| Crystal | Case | Method | Remark | Result |
|---|---|---|---|---|
| amorphous In-Ga oxide (In:Ga = 1:5) | Ga atom (neighbours O at 1.90, 1.91 and 1.93 Å; H at 1.54 Å; nearest metal Ga at 2.86 Å; 1.54 Å from the defect) at interstitial H (charge -1; as H on metal; nearest metals Ga at 1.5 Å, Ga at 3.0 Å, Ga at 3.0 Å, Ga at 3.2 Å and Ga at 3.3 Å) | LAK on r²SCAN geometries | such values missed their lab check; a learned potential made the glass; usually not the lowest form at this charge | quadrupole coupling C_Q of ⁷¹Ga 35.1 MHz; field-gradient asymmetry η 0.84 |
| non-crystalline Ga-Zn oxide of metal composition Ga:Zn = 2:1 | Ga atom (bonded to 4 O; 2.67 Å from the defect) at an O vacancy (charge +2; the missing O was bonded to 2 Ga and 1 Zn; nearest metals Zn at 2.2 Å, Ga at 2.7 Å, Ga at 3.3 Å, Ga at 3.5 Å and Zn at 3.5 Å) | HSE06 on r²SCAN geometries | such values missed their lab check; a learned potential made the glass | quadrupole coupling C_Q of ⁷¹Ga -15.2 MHz |
| non-crystalline Ga-Zn oxide of metal composition Ga:Zn = 5:1 | Ga atom (bonded to 4 O; to 5 O without the defect; 2.38 Å from the defect) at an O vacancy (charge +2; the missing O was bonded to 3 Ga; nearest metals Ga at 2.2 Å, Ga at 2.3 Å, Ga at 2.4 Å, Ga at 2.9 Å and Ga at 3.3 Å) | r²SCAN | such values missed their lab check; a learned potential made the glass | quadrupole coupling C_Q of ⁷¹Ga 15.0 MHz; field-gradient asymmetry η 0.37 |
| non-crystalline In-Ga oxide of metal composition In:Ga = 1:2 | Ga atom (bonded to 5 O; to 4 O without the defect; 3.47 Å from the defect) at an O vacancy (charge +2; the missing O was bonded to 3 Ga; nearest metals Ga at 1.8 Å, Ga at 2.1 Å, Ga at 2.8 Å, In at 3.1 Å and Ga at 3.5 Å) | LAK on r²SCAN geometries | such values missed their lab check; a learned potential made the glass | quadrupole coupling C_Q of ⁷¹Ga -22.1 MHz |